Cl on the Se site (site 2 of 4) in Zn₇S₃Se₄ [R3m] (1/12 substitution) was studied in r2SCAN+rVV10, where its ΔE_sub equals 1.52 eV. Within r2SCAN+SOC, Cd on the Nb site (5-fold site) in Ba₂Nb₅O₉ [P4/mmm] (1/10 substitution) is found to have a ΔE_sub of 2.93 eV. Within HSE06 hybrid DFT, La on the Sc site (next to 1 Co, 4 Rh, 6 Sc and 3 Zn) in Sc₄Rh₂CoZn [R3̄m] (1/16 substitution) is found to have a ΔE_sub of 1.44 eV. Ga on the Cd site (site 4 of 4) in CdZnO₂ [Cm] (1/8 substitution) was studied in HSE06 hybrid DFT, where its ΔE_sub equals -1.66 eV. Cu on the Zn site in ZnIn₂S₂Se₂ [P1] (1/5 substitution) was studied in r2SCAN meta-GGA, where its ΔE_sub equals 1.86 eV. Within GGA-PBEsol, Sn substituting for Sb in Y2Pd6Sb3 [P31m] (1 in 9) is found to have a ΔE_sub of 0.08 eV. P substituting for S (next to 2 Pt and 1 Zr) in ZrPt3S3Se5 [Pm] (1 in 6) was studied in SOGGA11 (remark: doubtful: it includes the strain energy of another functional's geometry), where its ΔE_sub equals 1.46 eV. Within r2SCAN+rVV10, As on the Te site in Cu₂ZnSnSe₃Te [Cm] (1/4 substitution) (remark: doubtful: it includes the strain energy of another functional's geometry) is found to have a ΔE_sub of 0.54 eV.